Calculated properties

Rh2In2Sn in P-3m1, (10-10) surface, 11.5 Å film; HISS+SOC; work function 4.53 eV
BaI<sub>2</sub>O<sub>6</sub> in C2/c, K<sub>Ba</sub>, 1-in-4 replacement; HSE06 hybrid DFT (remark: doubtful: it includes the strain energy of another functional's geometry); substitution energy 6.21 eV
Cs<sub>2</sub>MoCl<sub>4</sub>Br<sub>2</sub> in I4/mmm, Ba<sub>Cs</sub>, 1-in-8 replacement; r2SCAN meta-GGA; net spin moment of the cell 9 μB; largest spin moment on one atom 1.705 μB
cadmium indium selenide in Fmm2, Sn<sub>In</sub> (site 2 of 2), 1-in-8 replacement; DFT (PBEsol) (remark: doubtful: it relaxed to a cell whose proportions differ from the given one's by over 8%); substitution energy 0.99 eV
BeHg3Zn2Te6 in Cm, neutral Zn vacancy (site 2 of 2), 36-atom cell, from the pure elements; HSE06 hybrid DFT (remark: doubtful: it includes the strain energy of another functional's geometry); formation energy 2.74 eV
lithium borocarbide (11-20) in P6<sub>3</sub>/mmc, 6.9 Å slab; revTPSS; theoretical smallest direct gap 1.158 eV
CaCu2O3 in Pmmn, Bi substituting for Ca, 1 in 8; OFR2; density of states within about 0.4 eV of the Fermi level 0.286 states/eV per atom
nickel aluminate in I4<sub>1</sub>/amd, Ta<sub>Al</sub>, 1-in-8 replacement; PBEsol+SOC; density of states within about 0.4 eV of the Fermi level 0.396 states/eV per atom; net spin moment of the cell 5.987 μB; largest spin moment on one atom 1.405 μB; largest orbital moment on one atom, in size 0.236 μB
Ta<sub>5</sub>CN<sub>4</sub> in P-6m2, F<sub>N</sub> (site 2 of 2), 1-in-16 replacement; HSE06 hybrid DFT; substitution energy 2.20 eV
HfSe3, S substituting for Se (3-fold site) in a sheet, 1 in 48; PET-OMAD-S (machine-learned potential); substitution energy -0.21 eV
strontium gallate in Ama2; DFT (PBEsol); theoretical widest gap near the Fermi level 2.768 eV; theoretical gap between filled and empty levels 2.768 eV; vs observed: SrGa2O4 (phase not stated): optical gap 4.7 eV (optical absorption)
Ir2PtNiAl4 in P4mm; r2SCAN meta-GGA; volume 13.3 Å³ per atom
Zr5Fe4Rh in P4/mmm, (101) surface, 6.2 Å film; DFT-LDA; magnetic moment 0.45 μB per atom
La<sub>3</sub>RhAl<sub>3</sub>Sn<sub>2</sub> in P31m, Ge<sub>Sn</sub>, 1-in-6 replacement; HISS; density of states within about 0.4 eV of the Fermi level 0.282 states/eV per atom
Nb<sub>9</sub>Ni<sub>2</sub>Pt<sub>16</sub> in Immm, near configuration; r2SCAN meta-GGA; shortest distance between the two Ni atoms 2.713 Å
TiPtSe<sub>4</sub> in C2/m; HSE12; theoretical smallest direct gap 1.381 eV
orthorhombic vanadium(V) oxide (100) in Pmmn, 8.8 Å slab; HSEsol; electron affinity 5.32 eV; vs observed: V2O5 (Pmmn): electron affinity 6.46 eV
ilmenite-type zinc metatitanate (10-11), 16.7 Å slab; DFT (PBEsol); electron affinity 3.92 eV
Sc<sub>8</sub>Si<sub>3</sub>Te<sub>4</sub>Se in R-3m, Bi<sub>Sc</sub> (next to 3 Si and 3 Te), 1-in-16 replacement; optB88-vdW; density of states within about 0.4 eV of the Fermi level 0.369 states/eV per atom
Ir7Ni in Fm-3m, Pt substituting for Ni, 1 in 4; DFT (PBEsol); density of states within about 0.4 eV of the Fermi level 1.189 states/eV per atom; spin polarisation near the Fermi level -0.07 %
BaMgGa in P4/nmm, In<sub>Mg</sub>, 1-in-8 replacement; vdW-DF; density of states within about 0.4 eV of the Fermi level 0.649 states/eV per atom
Ca<sub>2</sub>Pt<sub>2</sub>Sn in C2/m, Ge<sub>Sn</sub>, 1-in-6 replacement; DFT (PBEsol); substitution energy 0.02 eV
Sr<sub>3</sub>AuSn<sub>3</sub> in P-1, neutral V<sub>Sr</sub> (7-fold site), 28-site supercell; r2SCAN+D3(BJ); density of states within about 0.4 eV of the Fermi level 0.371 states/eV per atom
Ba3Se2Po in P-3m1, (10-10) surface, 12.3 Å film; HISS+SOC; electron affinity 2.50 eV
Ga<sub>4</sub>TeSe<sub>2</sub>S in P3m1, As<sub>S</sub>, 1-in-4 replacement; rev-vdW-DF2 (remark: doubtful); substitution energy 1.32 eV
Ga<sub>2</sub>Al<sub>4</sub>AsSb<sub>5</sub> in C2; HSE06 hybrid DFT; theoretical widest gap near the Fermi level 1.414 eV; theoretical gap between filled and empty levels 1.414 eV
Ga<sub>3</sub>AlN<sub>2</sub>P<sub>2</sub> (11-20) in R3m, 7.0 Å slab; r2SCAN+SOC; electron affinity 4.22 eV
YPd<sub>2</sub>Si<sub>2</sub>, thin (100)-oriented layer, approximately 8 Å thick, with Pt on the outermost Pd sites; optB86b-vdW; density of states within about 0.2 eV of the Fermi level 0.501 states/eV per atom
Cd<sub>2</sub>HgTe<sub>3</sub> in Pmn2<sub>1</sub>; Stillinger-Weber (force field); volume 33.9 Å³ per atom
InBi in P4/nmm; optPBE-vdW; density of states within about 0.4 eV of the Fermi level 0.346 states/eV per atom
Ni<sub>6</sub>In<sub>2</sub>C (111) in Fm-3m, 17.3 Å slab; HSE06 hybrid DFT; density of states within about 0.2 eV of the Fermi level 0.424 states/eV per atom
MgY2Ag5 in I4/mmm, neutral Ag vacancy (next to 8 Ag, 4 Mg and 2 Y), 32-atom cell, from the pure elements; HSE06 hybrid DFT (remark: doubtful: it includes the strain energy of another functional's geometry); formation energy 0.91 eV